First-principles data

clean Pt(111), ordered monolayer of the phosphonic acid C10H6F17O3P (R-PO(OH)2 → RPO3H* + ½ H2, R = 1H,1H,2H,2H-perfluorodecyl), areal density 3.75 nm⁻², 1-molecule supercell
functional: BEEF-vdW on rev-vdW-DF2 geometries
remark: not checked against measurements
grafting energy per molecule from the vapour onto the ungrafted surface (favourable when negative): -1.04 eV
work function of the surface without the monolayer: 5.92 eV

bare Rh(111), ordered monolayer of the carboxylic acid C8H8O2 (R-COOH → RCOO* + ½ H2, R = benzyl), 4.02 molecules per nm², 2 per cell
functional: optB88-vdW on rev-vdW-DF2 geometries
remark: not checked against measurements
grafting energy per molecule from the vapour onto the ungrafted surface (favourable when negative): -1.62 eV